Simulation summary

Crystal & Symmetry & System & Theory & Remark & Result \\
\hline
film of tetragonal Ni$_2$B(110) on yellow TlI(010) & - & - & r²SCAN+rVV10 with HSE06 band edges & this method failed a lab check: a barrier's change between two metals on one substrate & Schottky barrier height for electrons 0.58 eV \\
MgCu2-type ScNi$_2$(110)/trigonal BeF$_2$(10$\bar{1}$0) interface & - & - & r²SCAN+rVV10 & this method failed a lab check: work of separation & interface separation energy 0.61 J/m² \\
Mn1 Rb1 Te3 U1 & P2$_1$/m & - & r²SCAN+rVV10 & - & occupied U 5f band center relative to the valence band maximum -0.72 eV; Te 5s PDOS per atom integrated over occupied states 1.7; occupied Te 5s band center relative to the valence band maximum -11.55 eV; Te 5p PDOS per atom integrated over occupied states 4.7; occupied Te 5p band center relative to the valence band maximum -3.11 eV \\
Ba2 O9 Ru3 & I23 & - & r²SCAN & - & first-neighbor distance r(Ru–O) 1.95 Å; first-neighbor distance r(Ba–O) 2.64 Å \\
Ir1 Sb2 Sc6 & P$\bar{6}$2m & - & r²SCAN & - & magnitude of the Sb quadrupole coupling constant 4.53 MHz; highest ν$_{NQR}$(Sb) 1.36 MHz \\
Sr6Co(CN2)2N3 & P21212 & at 300 K & r²SCAN & - & lattice thermal conductivity along the c axis 2.3 W/(m K) \\
Fd-3m C(110) on Fddd Sc2S3(001) & - & - & r²SCAN+rVV10 with HSE06 band edges & - & valence band offset (film relative to the substrate) -0.17 eV; conduction band offset (film relative to the substrate) 3.20 eV \\
As1 Fe3 Ga1 & P$\bar{6}$m2 & - & r²SCAN + spin-orbit coupling & - & magneto-crystalline anisotropy energy density K$_{MCA}$ 0.42 MJ/m³; MCA energy 0.061 meV per magnetic atom; anisotropy field 0.84 T; hardness parameter κ 0.58; theoretical maximum energy product 311 kJ/m³ \\
amorphous Al0.6Ba0.4O1.3 on Si & - & - & r²SCAN & a learned potential made the glass; this method failed its lab check & gate dielectric density 4.003 g/cc; electronic contribution to the insulator's dielectric constant 2.868 \\
WC-type MoP & - & Sn as a dilute alloying solute & r²SCAN & it replaces P & strongest solute–vacancy binding energy among neighboring sites 1.20 eV \\
F11 O1 V3 & P$\bar{1}$ & - & r²SCAN+U+rVV10 & - & energy above hull (E$_{hull}$) 13 meV/atom \\
Cl6 Hg1 Mn1 Pb1 & P$\bar{3}$1c & - & r²SCAN+U+rVV10 & - & V$_{zz}$ at the Hg nucleus 2.48 ×10²¹ V/m²; EFG asymmetry (Hg) 0.00; magnitude of the Hg quadrupole coupling constant 23.2 MHz; highest ν$_{NQR}$(Hg) 11.6 MHz \\